Q: What does r2SCAN give for Sc3Ni4Ga2 (space group C2/m)?
A: The ρλ along the worst axis is 24.7 ×10⁻¹⁶ Ω m².

Task: estimate the r2SCAN result for In3Sn3Y10 (space group P-62m).
Answer: ρλ along the worst axis 123 ×10⁻¹⁶ Ω m² and spin polarisation of the current 13 %

Q: What does r²SCAN+rVV10 give for BaLaS2 (space group P63/mmc)?
A: The ρλ along the worst axis is 23.7 ×10⁻¹⁶ Ω m².

Task: estimate the r2SCAN result for IrSi3Th (space group I4mm).
Answer: ρλ along the worst axis 29.4 ×10⁻¹⁶ Ω m²

Q: What does r2SCAN give for MgRh5Si2Y2 (space group P4/mbm)?
A: The ρλ along the worst axis is 76.9 ×10⁻¹⁶ Ω m².

Q: What does r2SCAN give for Co2NiZn (space group P4mm)?
A: The ρλ along the worst axis is 28.6 ×10⁻¹⁶ Ω m².

Task: estimate the r2SCAN result for Mo5ScW4 (space group P4/mmm).
Answer: ρλ along the worst axis 40.5 ×10⁻¹⁶ Ω m²

Task: estimate the r2SCAN result for AlGe4Ni15 (space group P4/mmm).
Answer: ρλ along the worst axis 46.6 ×10⁻¹⁶ Ω m² and spin polarisation of the current 27 %

Q: What does r2SCAN give for GeLa3Zn2 (space group P-3m1)?
A: The ρλ along the worst axis is 22.1 ×10⁻¹⁶ Ω m².

Q: What does r2SCAN give for LaRhRuSi2 (space group I-4m2)?
A: The ρλ along the worst axis is 23.0 ×10⁻¹⁶ Ω m².

Q: What does r2SCAN give for AuGdLa2Mg3Pt2 (space group Amm2)?
A: The ρλ along the worst axis is 28.1 ×10⁻¹⁶ Ω m².

Q: What does r2SCAN give for Ga3Ge2Y3 (space group Cmcm)?
A: The ρλ along the worst axis is 28.1 ×10⁻¹⁶ Ω m².